Simulation summary

* gaseous W(CO)4(py), name: tetracarbonyl(pyridine)tungsten: ωB97M-V without VV10//ωB97X-D3(BJ) (remark: not checked against measurements) mean static electronic polarizability 26.9 Å³
* gaseous Cu(acac)(NMe3), name: (acetylacetonato)(trimethylamine)copper: ωB97M-V without VV10//ωB97X-D3(BJ) (remark: not checked against measurements) mean static electronic polarizability 21.3 Å³